stepped Si(001)-(2×1) with rebonded SB steps, H-terminated except at the reaction site, reaction AsH2* + H* → AsH* + H2(g) (elimination from an adsorbed fragment; the group's H leaves with the other site's H) at two neighbouring rebonded atoms at a step's foot (Si-AsH2 and Si-H), surface cell area 4.73 nm² / transition-state theory on HSE06-D3(BJ)//r2SCAN+rVV10 (remark: not checked against measurements; a spin crossing wasn't calculated) / decadic logarithm of the kinetic constant for passing over the barrier, k in s⁻¹, at 400 °C -1.4 / decadic logarithm of the kinetic constant for passing over the barrier, k in s⁻¹, at 600 °C 2.3 / decadic logarithm of the kinetic constant for passing over the barrier, k in s⁻¹, at 800 °C 4.6 / decadic logarithm of the kinetic constant for passing over the barrier, k in s⁻¹, at 1000 °C 6.2
otherwise H-passivated Si(111) surface, reaction Cl* + H* → HCl(g) (recombinative desorption) at two neighbouring top atoms (Ge-Cl and Ge-H), surface cell area 1.15 nm² / transition-state theory on RPBE//r2SCAN+rVV10 (remark: r2SCAN+rVV10 missed its lab check on barriers; a state with two lone dangling bonds may have a lower, spin-polarized form; the products lie above the transition state; the saddle may be that of another motion) / decadic logarithm of the kinetic constant for passing over the barrier, k in s⁻¹, at 400 °C 0.1 / decadic logarithm of the kinetic constant for passing over the barrier, k in s⁻¹, at 600 °C 3.4 / decadic logarithm of the kinetic constant for passing over the barrier, k in s⁻¹, at 800 °C 5.5 / decadic logarithm of the kinetic constant for passing over the barrier, k in s⁻¹, at 1000 °C 6.9
AlN(10-10), with one NH2 on each top Al and one H on each top N, reaction N-AlMeCl* + NH3 → N-AlCl(NH2)* + CH4 (co-reactant's ligand exchange; following N-H* + AlMe2Cl → N-AlMeCl* + CH4; the grafted Al is bonded to one N and one NH2 of the surface), 0.93 nm² cell / transition-state theory on ωB97M-V//r2SCAN+rVV10 (remark: r2SCAN+rVV10 missed its lab check on barriers) / log10 k_ads→TS (k in s⁻¹) at 300 °C -1.9 / log10 k_ads→TS (k in s⁻¹) at 400 °C 0.4
α-cristobalite SiO2(101) with 4.9 single silanols per nm², reaction O-Hf(C5H5)(NMe2)2* + H2S → O-Hf(C5H5)(NMe2)(SH)* + HNMe2 (co-reactant's ligand exchange; following O-H* + HfCp(NMe2)3 → O-Hf(C5H5)(NMe2)2* + HNMe2; the grafted Hf is bonded to one O of the surface), 1.63 nm² cell / transition-state theory on r2SCAN+rVV10 (remark: this method missed its lab check on barriers; a lower path may exist) / log10 k_ads→TS (k in s⁻¹) at 300 °C 7.6 / log10 k_ads→TS (k in s⁻¹) at 400 °C 8.4